Formula	Symmetry	System	Method	Remark	Average electron effective mass [mₑ]
monoclinic ZrPt2S2Se4	Cm, no. 8	2D sheet, 1-layer	rVV10	-	0.71
rhombohedral NaLi2MoO3F3	R3, no. 146	-	r²SCAN	doubtful	5.64